DFT results

We ran r2SCAN on GdMn12 (Imm2) and found that its interband ε2 at 0.5 eV is 33, its interband ε2 at 0.75 eV is 42, its interband ε2 at 1 eV is 34, its interband ε2 at 1.25 eV is 32, its interband ε2 at 1.5 eV is 26 and its interband ε2 at 2 eV is 17.
When Zr2Co2Si (C2/c) is calculated with r2SCAN, the interband ε2 at 3 eV is 15 and the interband ε2 at 5 eV is 11.
When TaPdPt₃ (C2/c, No. 15) is calculated with r2SCAN, the interband ε2 at 0.5 eV is 88, the interband ε2 at 0.75 eV is 57, the interband ε2 at 1 eV is 41, the interband ε2 at 1.25 eV is 33, the interband ε2 at 1.5 eV is 27 and the interband ε2 at 2 eV is 26.
When pyrite-type PdS₂ is calculated with r2SCAN, the interband ε2 at 3 eV is 8.1 and the interband ε2 at 5 eV is 2.6.